DFT results

ordered CdGe$_{0.5}$Si$_{0.5}$As$_{0.5}$P$_{1.5}$ in P1 was studied in HSE06 (remark: doubtful: it includes the strain energy of another functional's geometry), where its mixing energy relative to Cd$_{2}$GeSiP$_{4}$ and Cd$_{2}$GeSiAs$_{4}$ in the I$\bar{4}$ structure equals 3.275 meV per atom.